Calculated properties

With BSE on r2SCAN, we obtain for trifluorosulfonium tetrafluoroborate ((SF3)(BF4)) (R3, #146) a linear dichroism of the S K edge of 2.13 Mb and a depth of the S K edge's first peak under the conduction band by the Bethe-Salpeter equation of 8.3 eV.